When ilmenite (FeTiO3) is calculated with HSE06, the calculated band gap is 2.31 eV. When tetragonal Pt-Ag compound PtAg8 in I4/mmm is calculated with the RPA on the volume (on r²SCAN's orbitals), the volume by the RPA is 16.65 Å³ per atom. When V4AlC3 MAX phase is calculated with a learned potential, quasi-harmonic to first order, on a structure that the potential relaxed and DFT didn't, the thermal expansion along c at 300 K by a learned potential is 5.8 10⁻⁶/K. When monoclinic BaV3O8 (barium vanadium oxide) in P2_1/m is calculated with r²SCAN+U+rVV10, the bulk modulus is 77 GPa.